Computed values

Ti3Ta2NbMn3Ru3 (Cmm2, No. 35)
functional: HSE06
remark: without LO-TO splitting
top zone-centre optical mode: 354 cm-1